Calculated properties

formula & space group & case & functional & result \\
\hline
Nd2MnReSi2 & P-4m2 & same cell size and shape as Nd2MnReGe2 & PBEsol+DMFT & maximum PM-phase persistent d-shell moment 2.562 μB; largest equal-time local magnetic moment of any d shell 2.960 μB \\
IrCo5 & P-62m & strained +1.2% in shear between [1-100] and [0001] & PBEsol+DMFT & maximum PM-phase persistent d-shell moment 0.643 μB; largest equal-time local magnetic moment of any d shell 1.598 μB; effective mass enhancement 1.855 \\
Co3Ni & P-6m2 & - & PBEsol+DMFT & maximum PM-phase persistent d-shell moment 0.743 μB; largest equal-time local magnetic moment of any d shell 1.603 μB; effective mass enhancement 2.077 \\
VMnFeIn & F-43m & same cell size and shape as VMnFeAl & PBEsol+DMFT & maximum PM-phase persistent d-shell moment 0.676 μB; largest equal-time local magnetic moment of any d shell 2.022 μB; effective mass enhancement 1.610 \\
CrTi5MoN7 & R3m & on the lattice of CrTi5HfN7 & PBEsol+DMFT & maximum PM-phase persistent d-shell moment 2.149 μB; largest equal-time local magnetic moment of any d shell 2.611 μB \\
Rb2NiPbO4 & P2/m & - & PBEsol+DMFT & maximum PM-phase persistent d-shell moment 1.895 μB; largest equal-time local magnetic moment of any d shell 1.928 μB \\
HfMn3Li8 & P3m1 & on the lattice of HfMn3Zn8 & PBEsol+DMFT & maximum PM-phase persistent d-shell moment 3.788 μB; largest equal-time local magnetic moment of any d shell 3.848 μB \\
Rh4NiCu5 & P3m1 & -1% equibiaxial strain in (0001) & PBEsol+DMFT & maximum PM-phase persistent d-shell moment 0.320 μB; largest equal-time local magnetic moment of any d shell 1.282 μB; effective mass enhancement 1.448 \\
Y2Mo2O7 pyrochlore & - & +1% equibiaxial strain in (001) & PBEsol+DMFT & maximum PM-phase persistent d-shell moment 1.683 μB; largest equal-time local magnetic moment of any d shell 2.153 μB; effective mass enhancement 4.305 \\
NiVO4 & P2/c & - & PBEsol+DMFT & maximum PM-phase persistent d-shell moment 0.855 μB; largest equal-time local magnetic moment of any d shell 1.401 μB; effective mass enhancement 2.875 \\
Ti4Pt5Al & P4/mmm & - & PBEsol+DMFT & maximum PM-phase persistent d-shell moment 0.245 μB; largest equal-time local magnetic moment of any d shell 1.633 μB; effective mass enhancement 1.246 \\
MoS3 & Imma & - & PBEsol+DMFT & maximum PM-phase persistent d-shell moment 0.370 μB; largest equal-time local magnetic moment of any d shell 1.809 μB; effective mass enhancement 1.261 \\
CoAu3Sn4 & P-3m1 & - & PBEsol+DMFT & maximum PM-phase persistent d-shell moment 0.189 μB; largest equal-time local magnetic moment of any d shell 1.392 μB; effective mass enhancement 1.204 \\
CaFeIrGe2 & I-4m2 & - & PBEsol+DMFT & maximum PM-phase persistent d-shell moment 1.359 μB; largest equal-time local magnetic moment of any d shell 2.105 μB; effective mass enhancement 2.357 \\
CuAs2PtO6 & R3 & - & PBEsol+DMFT & maximum PM-phase persistent d-shell moment 0.909 μB; largest equal-time local magnetic moment of any d shell 0.975 μB \\
RhCo3Ag3Cu & P-4m2 & - & PBEsol+DMFT & maximum PM-phase persistent d-shell moment 1.703 μB; largest equal-time local magnetic moment of any d shell 1.891 μB \\
Mg2NiO3 & Immm & - & PBEsol+DMFT & maximum PM-phase persistent d-shell moment 1.881 μB; largest equal-time local magnetic moment of any d shell 1.911 μB \\
VTe2 & Pnnm & same cell size and shape as MnTe2 & PBEsol+DMFT & maximum PM-phase persistent d-shell moment 1.719 μB; largest equal-time local magnetic moment of any d shell 2.439 μB \\
TiCr2 & Fd-3m & - & PBEsol+DMFT & maximum PM-phase persistent d-shell moment 0.087 μB; largest equal-time local magnetic moment of any d shell 1.987 μB; effective mass enhancement 1.221 \\
Fe2NiB & I-4 & - & PBEsol+DMFT & maximum PM-phase persistent d-shell moment 1.611 μB; largest equal-time local magnetic moment of any d shell 2.284 μB; effective mass enhancement 2.917 \\
FeCuGa2 & P4/mmm & - & PBEsol+DMFT & maximum PM-phase persistent d-shell moment 1.077 μB; largest equal-time local magnetic moment of any d shell 1.924 μB; effective mass enhancement 2.755 \\
MgNiGaO4 & Imma & - & PBEsol+DMFT & maximum PM-phase persistent d-shell moment 0.952 μB; largest equal-time local magnetic moment of any d shell 1.365 μB; effective mass enhancement 3.959 \\
La2Ni4P3 & I-4m2 & - & PBEsol+DMFT & maximum PM-phase persistent d-shell moment 0.040 μB; largest equal-time local magnetic moment of any d shell 0.997 μB; effective mass enhancement 1.173 \\
Mn7Si & Fm-3m & - & PBEsol+DMFT & maximum PM-phase persistent d-shell moment 3.393 μB; largest equal-time local magnetic moment of any d shell 3.589 μB \\